PET-MAD-S 1.6 (machine-learned potential) gives YScAl3N5 (Imm2, No. 44) (remark: doubtful: the cell and its end members may not have kept one structure) a formation energy referenced to the Immm phases of YSc4N5 and YAl4N5 of 73.08 meV/atom.